Computed values

Ru9Ir (P-6m2, No. 187)
functional: r2SCAN
calculated energy gap: 0.00 eV

TiNb2Al (P42/mmc, No. 131), on the lattice of TiNb2Sn
functional: HISS
calculated energy gap: 0.00 eV

Fe3B (I-42m, No. 121), -1.2% biaxial strain in the (100) plane
functional: PBEsol
calculated energy gap: 0.00 eV

Ag2CdSnTeS2Se (Cm, No. 8)
functional: SCAN0
calculated energy gap: 1.56 eV

Cr4Zn2CAs (P-3m1, No. 164)
functional: HISS
calculated energy gap: 0.00 eV

Ba2Bi2O5 (Ima2, No. 46), -1.5% biaxial strain in the (001) plane
functional: r2SCAN
calculated energy gap: 1.75 eV

ScPtCo2 (P4/mmm, No. 123)
functional: HSE06
calculated energy gap: 0.00 eV

AuPF6 (Fm-3m, No. 225), on the lattice of AuAsF6
functional: HSE06
calculated energy gap: 3.47 eV